First-principles data

Formula  Space group  Case  Method  Remark  Highest phonon wavenumber at q = 0 (without LO–TO splitting) [1/cm]
MoB2  P63/mmc  on the lattice of CrB2  PET-OMat-S (machine-learned potential)  without LO-TO splitting  1068